Ba2TaO4 in I4/mmm | DFT (r2SCAN) | RMS Fermi velocity vF,rms 4.89 10⁵ m/s | plasma frequency along the a axis 3.72 eV | plasma frequency along the b axis 3.72 eV | c-axis plasma energy ħω_p 2.38 eV
ZrTi2 in P6/mmm | DFT (r2SCAN) | RMS Fermi velocity vF,rms 2.51 10⁵ m/s
delta-Al3Pd2 | DFT (r2SCAN) | RMS Fermi velocity vF,rms 9.82 10⁵ m/s | plasma frequency along the a axis 6.29 eV | plasma frequency along the b axis 6.29 eV | c-axis plasma energy ħω_p 5.01 eV
ruthenium tetraboride in Pmmn | DFT (r2SCAN) | RMS Fermi velocity vF,rms 6.15 10⁵ m/s | plasma frequency along the a axis 3.53 eV | plasma frequency along the b axis 1.77 eV | c-axis plasma energy ħω_p 1.91 eV
Al2Au3Cu4 in P-1 | DFT (r2SCAN) | RMS Fermi velocity vF,rms 9.61 10⁵ m/s | plasma frequency along the a axis 7.43 eV | plasma frequency along the b axis 6.99 eV | c-axis plasma energy ħω_p 6.35 eV
A15 BiNb3 | DFT (r2SCAN) | RMS Fermi velocity vF,rms 3.13 10⁵ m/s | plasma frequency along the a axis 2.13 eV | plasma frequency along the b axis 2.13 eV | c-axis plasma energy ħω_p 2.13 eV
Cu4MgSc3 in R-3m | DFT (r2SCAN) | RMS Fermi velocity vF,rms 4.85 10⁵ m/s | plasma frequency along the a axis 4.46 eV | plasma frequency along the b axis 4.46 eV | c-axis plasma energy ħω_p 4.17 eV
D024 TiPd3 in P63/mmc | DFT (r2SCAN) | RMS Fermi velocity vF,rms 3.09 10⁵ m/s | plasma frequency along the a axis 2.27 eV | plasma frequency along the b axis 2.27 eV | c-axis plasma energy ħω_p 2.60 eV
MgIrSb in F-43m | DFT (r2SCAN) | RMS Fermi velocity vF,rms 7.64 10⁵ m/s | plasma frequency along the a axis 6.56 eV | plasma frequency along the b axis 6.56 eV | c-axis plasma energy ħω_p 6.56 eV
yttrium nickel borocarbide in I4/mmm | DFT (r2SCAN) | RMS Fermi velocity vF,rms 3.94 10⁵ m/s | plasma frequency along the a axis 4.91 eV | plasma frequency along the b axis 4.91 eV | c-axis plasma energy ħω_p 4.35 eV
SbTe2 in P-3m1 | DFT (r2SCAN) | RMS Fermi velocity vF,rms 10.69 10⁵ m/s | plasma frequency along the a axis 6.95 eV | plasma frequency along the b axis 6.95 eV | c-axis plasma energy ħω_p 8.13 eV
Ni3Zn4 in P6_3/m | DFT (r2SCAN) | RMS Fermi velocity vF,rms 4.82 10⁵ m/s | plasma frequency along the a axis 4.49 eV | plasma frequency along the b axis 4.49 eV | c-axis plasma energy ħω_p 5.74 eV
Be3Ni4Si in R-3m | DFT (r2SCAN) | RMS Fermi velocity vF,rms 4.85 10⁵ m/s | plasma frequency along the a axis 6.10 eV | plasma frequency along the b axis 6.10 eV | c-axis plasma energy ħω_p 5.36 eV
CSc3 in C2/m | DFT (r2SCAN) | RMS Fermi velocity vF,rms 1.90 10⁵ m/s
As3Y4 in R-3m | DFT (r2SCAN) | RMS Fermi velocity vF,rms 3.58 10⁵ m/s | plasma frequency along the a axis 2.61 eV | plasma frequency along the b axis 2.61 eV | c-axis plasma energy ħω_p 1.06 eV
In3Mg6Tl in P2_1/m | DFT (r2SCAN) | RMS Fermi velocity vF,rms 9.92 10⁵ m/s | plasma frequency along the a axis 6.44 eV | plasma frequency along the b axis 6.85 eV | c-axis plasma energy ħω_p 5.95 eV
KLaNbO6Ti in F-43m | DFT (r2SCAN) | RMS Fermi velocity vF,rms 5.11 10⁵ m/s | plasma frequency along the a axis 3.50 eV | plasma frequency along the b axis 3.50 eV | c-axis plasma energy ħω_p 3.50 eV
CaGe2Ni in Cmcm | DFT (r2SCAN) | RMS Fermi velocity vF,rms 6.15 10⁵ m/s | plasma frequency along the a axis 4.91 eV | plasma frequency along the b axis 3.78 eV | c-axis plasma energy ħω_p 5.52 eV
CaCuGe in P-6m2 | DFT (r2SCAN) | RMS Fermi velocity vF,rms 7.87 10⁵ m/s | plasma frequency along the a axis 4.42 eV | plasma frequency along the b axis 4.42 eV | c-axis plasma energy ħω_p 6.53 eV
CaHg6La in P-6m2 | DFT (r2SCAN) | RMS Fermi velocity vF,rms 5.58 10⁵ m/s | plasma frequency along the a axis 4.52 eV | plasma frequency along the b axis 4.52 eV | c-axis plasma energy ħω_p 4.39 eV
Cu3Sc in Pmmn | DFT (r2SCAN) | RMS Fermi velocity vF,rms 5.45 10⁵ m/s | plasma frequency along the a axis 5.10 eV | plasma frequency along the b axis 5.40 eV | c-axis plasma energy ħω_p 3.83 eV
Nb2Ga3 in Fdd2 | DFT (r2SCAN) | RMS Fermi velocity vF,rms 4.09 10⁵ m/s | plasma frequency along the a axis 3.72 eV | plasma frequency along the b axis 3.45 eV | c-axis plasma energy ħω_p 3.43 eV
CoGa3 in P42/mnm | DFT (r2SCAN) | RMS Fermi velocity vF,rms 4.38 10⁵ m/s | plasma frequency along the a axis 2.50 eV | plasma frequency along the b axis 2.50 eV | c-axis plasma energy ħω_p 2.60 eV
Au4CaGe2 in Cmmm | DFT (r2SCAN) | RMS Fermi velocity vF,rms 8.87 10⁵ m/s | plasma frequency along the a axis 6.36 eV | plasma frequency along the b axis 6.20 eV | c-axis plasma energy ħω_p 5.58 eV